Within r2SCAN+SOC, TiTaFe$_4$ (F$\bar{4}$3m) is found to have a μ₀M_spin of 1.05 T.
BaAs (P$\bar{6}$m2) was studied in r2SCAN+rVV10, where its elastic stiffness constant C$_{11}$ equals 68.9 GPa, its elastic stiffness constant C$_{12}$ equals 41.1 GPa, its elastic stiffness constant C$_{13}$ equals 14.8 GPa, its elastic stiffness constant C$_{33}$ equals 53.6 GPa and its elastic stiffness constant C$_{44}$ equals 17.8 GPa.
Within r2SCAN shifted to the HSE06 gap, Ba$_7$Pt(BO$_3$)$_6$ (R$\bar{3}$) is found to have a refractive index n (λ → ∞) of 1.82, an electronic dielectric constant of 3.32, a refractive index at 589 nm of 1.86, a Δn (long-wavelength limit) of 0.008, a birefringence at 589 nm of 0.011 and a constringence of 31.
BaLa$_4$Se$_6$ (Cmcm) was studied in r2SCAN+rVV10, where its Ba 5p PDOS per atom integrated over occupied states equals 6.0, its occupied Ba 5p band centre relative to E$_F$ equals -14.11 eV, its La 5d PDOS per atom integrated over occupied states equals 1.9, its La 4f PDOS per atom integrated over occupied states equals 0.2, its occupied La 4f band centre relative to E$_F$ equals -2.68 eV and its Se 4p PDOS per atom integrated over occupied states equals 4.7.